{"formula": "oxygen vacancy (V_O) close to the interface between amorphous SiO₂ and amorphous InGaZnO₄", "case": "interface 1, depth 2.2 Å into a-InGaZnO₄, CN(Ga) = 1, CN(In) = 1, CN(Zn) = 1", "xc": "DFT (r2SCAN)", "remark": "one site in one model; a metastable level in HSE06; the glass itself may hold the carrier; the same calculation in HSE06 missed its lab check", "Et − Ev (+1/0), a-InGaZnO₄ [eV]": 0.99}
{"formula": "oxygen vacancy (V_O) close to the interface between amorphous Al₂O₃ and amorphous InGaZnO₄", "case": "z = 5.1 Å into amorphous Al₂O₃, with z = 0 at interface 1", "xc": "DFT (r2SCAN)", "remark": "one site in one model; one charge is only metastable; a nearby site is lower; a lower state of another sort isn't counted; a lower structure may be missing; the same calculation in HSE06 missed its lab check", "Et − Ev (+2/+1), a-InGaZnO₄ [eV]": 2.64, "Et − Ev (+2/0), a-InGaZnO₄ [eV]": 2.57}